BH2 on Me-amd-precovered Ir(111) (2.5 Me-amd/nm²), 1.61 nm² cell, Me-amd: N,N'-dimethylacetamidinate / r2SCAN+rVV10//rev-vdW-DF2 (remark: the same calculation in rev-vdW-DF2 missed its lab check on clean surfaces) / formation energy relative to BH3(g) and H2(g): -2.42 eV
cubic Co (space group Fm-3m), He hopping between interstitial positions, ferromagnetic, at the highest saddle for diffusion in three dimensions, He next to 6 Co / RPBE / lower local-mode energy ħω_⊥ of helium transverse to the path (frozen host): 43 meV / ħω of He (stiffer of two modes perpendicular to the path, fixed host): 50 meV
H3PO4 attack on a Si(OH)3-OSi(OH)2F cluster representing SiO2 with Si–O bond rupture in aqueous medium, 3 further explicit waters, etchant at 1 mol/L, associative path / r2SCAN-D4/SMD//B3LYP-D4 (remark: this method missed its lab check) / Gibbs free energy of activation ΔG‡ at 25 °C for the greatest climb from the reactants or any previously reached minimum: 65.8 kJ/mol / log10 of the Eyring rate constant per bond (s⁻¹) at 25 °C and 1 M etchant: 1.3
amorphous In-Ga-Zn-O (In:Ga:Zn = 3:1:1), O atom (bonded to 3 In and 1 Zn; 3.61 Å from the defect) at an O vacancy holding one H (charge +1; as H on metal; the missing O was bonded to 2 In, 1 Ga and 1 Zn; nearest metals Ga at 1.8 Å, Zn at 2.3 Å, In at 2.6 Å, In at 2.9 Å and In at 3.1 Å) / HSE06 on r2SCAN geometries (remark: such values missed their lab check; a learned potential made the glass) / ¹⁷O quadrupole coupling C_Q (eQV_zz/h): 2.35 MHz